Computed values

We ran LDA (VWN) on orthorhombic I1 Se1 Y1 (#59) and found that its calculated band gap is 2.11 eV.

When rhombohedral In1 P1 Si1 (#160) is calculated with r2SCAN, the calculated smallest direct gap is 1.146 eV.

When tetragonal Al1 Be1 Ga1 Se4 (#82) is calculated with r2SCAN+D3(BJ), the electron effective mass is 0.22 m_e.

When trigonal Hg1 S3 Se3 Zn5 (#156) is calculated with DD-RSH-CAM, the calculated band gap is 2.30 eV.

We ran HSE06 on Ta2Zr2GeSi (P4mm) and found that its volume is 17.8 Å³/atom.

We ran PET-OMat-S (machine-learned potential) on Ti2Co (I4/mcm) and found that its formation energy is -0.27 eV/atom.

We ran HSE06 on BeHgSi2P4 (I-4) and found that its formation energy is -0.25 eV/atom.

We ran r2SCAN on MgHgZnCdTe4 (Cm) (-2% biaxial strain in the (010) plane) and found that its volume is 32.6 Å³/atom.

We ran PBEsol on FrAtBrCl (R3m) and found that its volume is 38.6 Å³/atom.

When CoNi3Ga4Ge4 (I-42m) (-3.6% uniaxial strain along [110]) is calculated with r2SCAN, the volume is 14.1 Å³/atom.

When MgTiIrGa (F-43m) (-1% uniaxial strain along [111]) is calculated with SevenNet-l3i5 (machine-learned potential), the energy relative to the unstrained cell is 1.097 meV/atom and the uniaxial stress, positive in tension is -2.364 GPa.

We ran PBEsol on trigonal C6 Mo1 Nb1 Si4 (#156) and found that its volume is 11.3 Å³/atom.